Task: estimate the BEEF-vdW on rev-vdW-DF2 geometries result for an ordered monolayer of the phosphonic acid C18H39O3P (R-PO(OH)2 → RPO3H* + H*, R = octadecyl, H* on a surface anion) on bare monoclinic HfO2(-111) (4.58 molecules per nm², 2 per cell) (remark: not checked against measurements; a proton has passed between the heads, so the equation gives their average form).
Answer: reaction energy per molecule relative to the uncoated surface and gas-phase molecules (negative = favorable) -2.86 eV

Q: What does optB88-vdW on rev-vdW-DF2 geometries give for an ordered monolayer of the phosphonic acid C6H7O3P (R-PO(OH)2 → RPO3H* + ½ H2, R = phenyl) on clean Mo(110) single-crystal surface (areal density 3.58 nm⁻², 1-molecule supercell) (remark: not checked against measurements)?
A: The reaction energy per molecule relative to the uncoated surface and gas-phase molecules (negative = favorable) is -3.26 eV.

Task: estimate the r2SCAN+rVV10 on rev-vdW-DF2 geometries result for an ordered monolayer of the amine C4H11N (R-NH2 → RNH2*, R = butyl) on clean Ru(0001) single-crystal surface (areal density 4.54 nm⁻², 2-molecule supercell) (remark: not checked against measurements).
Answer: reaction energy per molecule relative to the uncoated surface and gas-phase molecules (negative = favorable) -1.38 eV and φ (uncoated substrate) 5.16 eV

Q: What does r2SCAN+rVV10 on rev-vdW-DF2 geometries give for an ordered monolayer of the phosphonic acid C12H27O3P (R-PO(OH)2 → RPO3H* + ½ H2, R = dodecyl) on clean Ir(111) single-crystal surface (areal density 4.49 nm⁻², 2-molecule supercell) (remark: not checked against measurements; a thicker slab probably binds a little more strongly)?
A: The reaction energy per molecule relative to the uncoated surface and gas-phase molecules (negative = favorable) is -2.46 eV.

Q: What does BEEF-vdW on rev-vdW-DF2 geometries give for an ordered monolayer of the alcohol C18H38O (R-OH → RO* + H*, R = octadecyl, H* on a surface anion) on clean anatase TiO2(101) surface (areal density 3.45 nm⁻², 2-molecule supercell) (remark: not checked against measurements; protons moved, so the layer isn't quite the equation's product)?
A: The reaction energy per molecule relative to the uncoated surface and gas-phase molecules (negative = favorable) is -2.02 eV.

Q: What does rev-vdW-DF2 give for an ordered monolayer of the carboxylic acid C7H6O2 (R-COOH → RCOO* + ½ H2, R = phenyl) on clean Cu(100) single-crystal surface (areal density 3.94 nm⁻², 2-molecule supercell) (remark: not checked against measurements)?
A: The reaction energy per molecule relative to the uncoated surface and gas-phase molecules (negative = favorable) is -1.25 eV, the reaction energy per unit area relative to the uncoated surface and gas-phase molecules (negative = favorable) is -4.9 eV/nm² and the φ (uncoated substrate) is 4.84 eV.

Q: What does BEEF-vdW on rev-vdW-DF2 geometries give for an ordered monolayer of the thiol C6H5F9S (R-SH → RS* + ½ H2, R = 1H,1H,2H,2H-perfluorohexyl) on clean W(110) single-crystal surface (areal density 2.83 nm⁻², 1-molecule supercell) (remark: not checked against measurements)?
A: The reaction energy per molecule relative to the uncoated surface and gas-phase molecules (negative = favorable) is -2.59 eV and the φ (uncoated substrate) is 5.07 eV.

Task: estimate the r2SCAN+rVV10 on rev-vdW-DF2 geometries result for an ordered monolayer of the aminosilane C6H17NSi (O-H* + R-SiMe2(NMe2) → O-SiMe2R* + HNMe2, R = ethyl) on hydroxyl-terminated α-Al2O3(0001) (bridging OH, 15.3 nm⁻²) (areal density 2.56 nm⁻², 2-molecule supercell) (remark: not checked against measurements).
Answer: reaction energy per molecule relative to the uncoated surface and gas-phase molecules (negative = favorable) -0.65 eV

Task: estimate the optB88-vdW on rev-vdW-DF2 geometries result for an ordered monolayer of the aminosilane C16H37NSi (O-H* + R-SiMe2(NMe2) → O-SiMe2R* + HNMe2, R = dodecyl) on β-Si3N4(0001) (6.0 OH/nm², 6.0 NH/nm²) (areal density 2 nm⁻², 1-molecule supercell) (remark: not checked against measurements).
Answer: reaction energy per molecule relative to the uncoated surface and gas-phase molecules (negative = favorable) -2.12 eV

Q: What does rev-vdW-DF2 give for an ordered monolayer of the aminosilane C12H29NSi (O-H* + R-SiMe2(NMe2) → O-SiMe2R* + HNMe2, R = octyl) on silanol-terminated alpha-quartz SiO2(0001) (9.7 OH nm⁻², all geminal) (areal density 2.44 nm⁻², 2-molecule supercell) (remark: not checked against measurements)?
A: The reaction energy per molecule relative to the uncoated surface and gas-phase molecules (negative = favorable) is -0.95 eV and the reaction energy per unit area relative to the uncoated surface and gas-phase molecules (negative = favorable) is -2.3 eV/nm².

Q: What does rev-vdW-DF2 give for an ordered monolayer of the thiol C4H10S (R-SH → RS* + ½ H2, R = butyl) on clean Co(0001) single-crystal surface (areal density 4.76 nm⁻², 1-molecule supercell) (remark: not checked against measurements)?
A: The reaction energy per molecule relative to the uncoated surface and gas-phase molecules (negative = favorable) is -1.97 eV, the reaction energy per unit area relative to the uncoated surface and gas-phase molecules (negative = favorable) is -9.4 eV/nm² and the φ (uncoated substrate) is 5.22 eV.

Task: estimate the r2SCAN+rVV10 on rev-vdW-DF2 geometries result for an ordered monolayer of the alkene C12H7F17 (Si-H* + R-CH=CH2 → Si-CH2CH2R*, R = 1H,1H,2H,2H-perfluorodecyl) on Si(111) with every atop Si site capped by one H atom (areal density 2.61 nm⁻², 1-molecule supercell) (remark: not checked against measurements).
Answer: reaction energy per molecule relative to the uncoated surface and gas-phase molecules (negative = favorable) -2.17 eV